Calculated properties

With HSE06 ΔSCF on r²SCAN+rVV10 geometries, we obtain for a surface N atom (bonded to 2 H and Si, and to Cr of the adsorbate; donating an H bond to N; level with the adsorbate-free surface's top heavy atom) beside the adsorbed product of the step Cr(CO)6 → Cr(CO)5* + CO on β-Si3N4(0001) slab terminated by 6.0 NH2 and 6.0 NH per square nanometer of surface (coverage 0.67 per nm²) (remark: its lab check passed, but had no case like this; the product may have lower forms) a N 1s core ionization energy (relative to the vacuum level of the surface with no adsorbate, calibrated using one experimental peak) of 402.38 eV and a N 1s core-level shift with respect to the substrate line of 1.95 eV.